First-principles data

According to HSE06, Rb$_{2}$KVCl$_{6}$ (C2/m, no. 12) has a sizes of the largest moments within atomic spheres (V) of 1.75 μB.

According to HSE06, RbHgMnCl$_{5}$ (C2/c, no. 15) has a sizes of the largest moments within atomic spheres (Mn) of 4.33 μB.

According to HSE06, TaS$_{2}$ (Fmm2, no. 42) has a sizes of the largest moments within atomic spheres (Ta) of 0.36 μB.

At the HSE06 level, Ca2CrO4 (Pna21) shows a sizes of the largest moments within atomic spheres (Cr) of 1.56 μB.